[OFR2] MoMnFeGa (F-43m): reflectance (589 nm) = 64.78 %, optical constant n at 589 nm = 5.875, absorption index k at 589 nm = 4.412, optical constant n at 193 nm = 1.533, absorption index k at 193 nm = 2.053